First-principles data

BEEF-vdW predicts that Zr$_4$NiGaN$_2$ (#187) has a formation energy from the elements of -1.00 eV per atom. DFT-HSE06 gives Hg4SnTe4Se (Cm) a formation energy from the elements of -0.22 eV per atom. DFT-r2SCAN predicts that Y2CoNi (P4/mmm) has a formation energy from the elements of -0.24 eV per atom. DFT-r2SCAN gives Y4N2STeSe (P-1) (80% unlike-species pairs, P-1 ordering) a formation energy from the elements of -2.09 eV per atom. DFT-PBEsol predicts that W$_2$MoGa$_2$ (#127) has a formation energy from the elements of 0.26 eV per atom. PET-OMat-S (machine-learned potential) gives ZrTiSi (I4/mmm) a formation energy from the elements of -0.77 eV per atom. DFT (LDA) predicts that AlBiS (#12) (remark: doubtful: it includes the strain energy of another functional's geometry) has a formation energy from the elements of -0.56 eV per atom. DFT-r2SCAN gives NiAgRu6 (P2/m) a formation energy from the elements of 0.25 eV per atom.